Compound & Space group & System & measured & Theory & B_0 [GPa] \\
\hline
Sn3Pd2 & P63/mmc & - & - & HSE06 & 100 \\
BiKSSe & Cm & - & - & PET-OMAD-S+D3(BJ) (machine-learned potential) & 42 \\
Pb7S3Se3Te & R3m & - & - & SevenNet-0 (machine-learned potential) & 44 \\
Mg7S2Te5 & R3m & - & - & MACE-MPA-0 (machine-learned potential) & 43 \\
SnOs2Zr & Fm-3m & - & - & PET-OMat-S (machine-learned potential) & 209 \\
MoTa11 & Immm & - & - & PBEsol & 212 \\
NiPt4Co4 & I4/mmm & - & - & EAM (force field) & 221 \\
BiTi2Ta2Sb & I4mm & - & - & PET-MAD-S 1.6 (machine-learned potential) & 93 \\
CaLaCo4Ge4 & P4/mmm & - & - & r2SCAN & 110 \\
In4Ag3 & R-3m & - & - & PET-OMAD-S (machine-learned potential) & 61 \\
Ag3Au2 & Immm & - & - & EAM (force field) & 126 \\
RuCr3Mn2Ta2 & Pmmm & - & - & MACE-MPA-0 (machine-learned potential) & 197 \\
CoAg7 & I4/mmm & - & - & EAM (force field) & 114 \\
Hf2Ir2Co2GaAl & P-4m2 & - & - & PET-OMat-S (machine-learned potential) & 188 \\
PdTeSe & P-3m1 & - & - & r²SCAN+D3(BJ) & 68 \\
Ba3Sc4O9 & R-3 & - & - & rigid-ion Morse (force field) & 130 \\
In3AgAu3Sb2 & I-4m2 & - & - & PBEsol & 81 \\
rutile (TiO2) & - & - & bulk modulus = 203 GPa (rutile, isothermal, pressure derivative assumed 4, static compression) & r2SCAN & 234 \\
InPt2Sc3 & P4/mmm & - & - & PET-OMat-S (machine-learned potential) & 100 \\
KSbSe2 & P4/mbm & - & - & r2SCAN & 21 \\
Mg4SnO5 & I4 & - & - & MACE-MPA-0 (machine-learned potential) & 96 \\
ScCuAlSn & Pmmm & - & - & r2SCAN & 92 \\
CsY2TlTe4 & P-6m2 & - & - & PET-MAD-S 1.6 (machine-learned potential) & 30 \\
InRbS2 & R-3m & - & - & r2SCAN & 48 \\
Ga2MgO4 & Cmce & - & Ga2MgO4 (spinel, Fd-3m): bulk modulus = 192 GPa (derived from measured elastic constants) & MACE-MPA-0 (machine-learned potential) & 118 \\
Ru2Co8Ni & C2/m & - & - & PET-OMat-S (machine-learned potential) & 164 \\
Nb2NiAs & P21/m & - & - & PET-OMat-S (machine-learned potential) & 182 \\
RhAuO2 & P63/mmc & - & - & N12 & 182 \\
MgZn3Se4 & P-43m & on the lattice of MgZn3Po4 & - & PET-MAD-S 1.6+D3(BJ) (machine-learned potential) & 11 \\
BaHSeBr & P63mc & - & - & N12 & 15 \\
sillenite ZrBi12O20 & - & - & - & MACE-MPA-0 (machine-learned potential) & 42 \\
Pt2Ag5 & I4/mmm & - & - & r2SCAN & 135 \\